DFT results

RPBE on rescaled rev-vdW-DF2 geometries run on Cu in place of one Ni atom 1.4 Å below the Al-terminated NiAl(100) surface (remark: the same calculation in rev-vdW-DF2 missed its lab check on pure metals) finished: energy change on moving the impurity to this site from an equivalent site 4.3 Å below the surface = 0.00 eV